{"compound": "rock-salt CaTe", "space_group": "Fm3̄m, no. 225", "method": "r2SCAN", "enthalpy of formation [eV/atom]": -1.9, "expt.": "formation enthalpy -63 kcal/mol"}
{"compound": "monoclinic CaNb₂O₂₁P₆", "space_group": "C2/m, no. 12", "method": "r2SCAN", "enthalpy of formation [eV/atom]": -2.6}
{"compound": "monoclinic PbLi₂O₃", "space_group": "C2/c, no. 15", "method": "HSE06", "enthalpy of formation [eV/atom]": -1.4}
{"compound": "orthorhombic In₄AgCa", "space_group": "Cmcm, no. 63", "method": "r2SCAN", "enthalpy of formation [eV/atom]": -0.3}
{"compound": "tetragonal ZnRh₄Si₂", "space_group": "I4/mmm, no. 139", "method": "r2SCAN", "enthalpy of formation [eV/atom]": -0.7}
{"compound": "monoclinic ZnCu₂GeTe₂S₂", "space_group": "C2, no. 5", "method": "HSE06", "enthalpy of formation [eV/atom]": -0.4}
{"compound": "Au2Cd3In", "space_group": "Pmc21", "method": "r2SCAN", "enthalpy of formation [eV/atom]": -0.2}
{"compound": "Ag2GaAlSe4", "space_group": "I-4", "method": "HSE06", "enthalpy of formation [eV/atom]": -0.7}
{"compound": "Ti2AlB2", "space_group": "Cmmm", "method": "r2SCAN", "enthalpy of formation [eV/atom]": -0.8}
{"compound": "SrGa2S4", "space_group": "Cccm", "method": "r2SCAN+rVV10", "enthalpy of formation [eV/atom]": -1.4}
{"compound": "orthorhombic Ba₂Si₅N₈", "space_group": "Pmn2₁, no. 31", "method": "r2SCAN", "enthalpy of formation [eV/atom]": -1.4}
{"compound": "ScGaO3", "space_group": "P-3c1", "method": "PBE0", "enthalpy of formation [eV/atom]": -2.9}
{"compound": "hexagonal SnPt₂Y", "space_group": "P6₃/mmc, no. 194", "method": "r2SCAN", "enthalpy of formation [eV/atom]": -1.1}
{"compound": "monoclinic Zn₃MgO₄", "space_group": "Cm, no. 8", "method": "r2SCAN", "enthalpy of formation [eV/atom]": -1.9}
{"compound": "pyrite-type ZnSe₂", "method": "r2SCAN", "enthalpy of formation [eV/atom]": -0.4}
{"compound": "V4Si2C", "space_group": "Pbam", "method": "r2SCAN", "enthalpy of formation [eV/atom]": -0.6}
{"compound": "orthorhombic InMg₂AgSe₄", "space_group": "Pmn2₁, no. 31", "method": "r2SCAN", "enthalpy of formation [eV/atom]": -1.0}
{"compound": "orthorhombic Mo₂Ca₃O₇", "space_group": "Cmc2₁, no. 36", "method": "r2SCAN", "enthalpy of formation [eV/atom]": -2.7}
{"compound": "orthorhombic GaCo₃Mn₂", "space_group": "Cmmm, no. 65", "method": "r2SCAN", "enthalpy of formation [eV/atom]": -0.2}
{"compound": "monoclinic Ir₂Ca₂Si", "space_group": "C2/c, no. 15", "method": "r2SCAN+rVV10", "enthalpy of formation [eV/atom]": -0.8}
{"compound": "Tl2Ag2GeTe4", "space_group": "Fmm2", "method": "r2SCAN+rVV10", "enthalpy of formation [eV/atom]": -0.2}
{"compound": "Ba2ZnOsO6", "space_group": "Fm-3m", "method": "r2SCAN", "enthalpy of formation [eV/atom]": -2.1}
{"compound": "monoclinic AuBiO₂", "space_group": "P2₁/m, no. 11", "method": "HSE06", "enthalpy of formation [eV/atom]": -0.7}
{"compound": "orthorhombic V₄BC₂", "space_group": "Cmcm, no. 63", "method": "r2SCAN", "enthalpy of formation [eV/atom]": -0.7}
{"compound": "orthorhombic Rh₂Mn₂MgO₈", "space_group": "Imm2, no. 44", "method": "r2SCAN+U", "enthalpy of formation [eV/atom]": -1.7}
{"compound": "trigonal BiHgP", "space_group": "P3m1, no. 156", "method": "optB86b-vdW", "enthalpy of formation [eV/atom]": 0.1}
{"compound": "L21 AlNi₂Sc", "method": "revTPSS", "enthalpy of formation [eV/atom]": -0.6}
{"compound": "rhombohedral CuSbS₃", "space_group": "R3̄, no. 148", "method": "r2SCAN+D4", "enthalpy of formation [eV/atom]": -0.2}
{"compound": "cubic InRhSc₄", "space_group": "F4̄3m, no. 216", "method": "PBEsol", "enthalpy of formation [eV/atom]": -0.6}
{"compound": "SrGa2As2O7", "space_group": "R32", "method": "r2SCAN", "enthalpy of formation [eV/atom]": -2.0}
{"compound": "Na2LiMn(CO3)(PO4)", "space_group": "P1", "method": "r2SCAN+U", "enthalpy of formation [eV/atom]": -2.3}
{"compound": "monoclinic InZnAgSe₃", "space_group": "Cc, no. 9", "method": "r2SCAN+rVV10", "enthalpy of formation [eV/atom]": -0.6}